Calculated properties

DyTe2Tl in R-3m, (10-14) surface, Te termination above TlDy, from the bulk band edges by r2SCAN+rVV10 (remark: 4f levels left out) => E_vac − E_CBM 3.31 eV